Computed values

According to GGA-PBEsol, an isolated sheet of CuO has a work function Φ of 5.0 eV.

At the GFN1-xTB (tight binding) level, hexagonal NbMoS2Se2 (P-6m2, hexagonal) (+1.5% biaxial strain in the (0001) plane) (remark: doubtful: it relaxed to a cell whose proportions differ from the given one's by over 8%) shows an electronic density of states near the Fermi level (within about 0.2 eV) of 0.864 states/eV per atom, a strain energy of 3.888 meV/atom and a mean in-plane stress σ∥ (positive = tensile) of 2.186 GPa.

At the LDA level, orthorhombic AgNO2 (Imm2, orthorhombic) (+2.4% uniaxial strain along [100], other dimensions held) (remark: without LO-TO splitting) shows an ω_max(Γ) of 1304 1/cm.

According to GGA-PBEsol, orthorhombic La2PdNiSi4 (Amm2, orthorhombic) has an electronic density of states near the Fermi level (within about 0.2 eV) of 0.426 states/eV per atom.

According to rev-vdW-DF2, tetragonal Ba2ZrTiO6 (P4/mmm, tetragonal) (+3% biaxial strain in the (110) plane) has a computed direct band gap of 2.064 eV.

According to MACE-MPA-0+D3(BJ) (machine-learned potential), monoclinic Ga8Se7S (Cm, monoclinic) has a compression modulus of 36 GPa.

According to HSE06@PBE, monoclinic AlNbO4 (C2/m, monoclinic) (+1.8% shear strain between [001] and [010]) has a computed direct band gap of 5.936 eV.

At the MACE-MPA-0 (machine-learned potential) level, cubic K2TaSbO6 (Fm-3m, cubic) (remark: without LO-TO splitting) shows an ω_max(Γ) of 810 1/cm.

According to GGA-PBEsol, monoclinic Sc3InGa2N6 (Cm, monoclinic) (+1.5% biaxial strain in the (001) plane, other dimensions held) has a strain energy of 6.661 meV/atom and a mean in-plane stress σ∥ (positive = tensile) of 6.300 GPa.

At the HSEsol level, orthorhombic Hf2ZrGeS8 (Pmm2, orthorhombic) (at 4.5 GPa) (remark: doubtful: the step to a band edge, which was taken from another method's bands, may not hold here) shows a computed energy band gap of 0.0 eV.

At the GGA-PBE level, rock-salt YSb (Fm-3m) (on the lattice of YBi) shows an electronic density of states near the Fermi level (within about 0.2 eV) of 0.139 states/eV per atom.

According to GGA-PBE, CoNi2TeO6 (R3) (+1.5% biaxial strain in the (0001) plane) has a highest spin magnetic moment among all atomic sites of 2.498 μB, a strain energy of 3.899 meV/atom and a mean in-plane stress σ∥ (positive = tensile) of 4.049 GPa.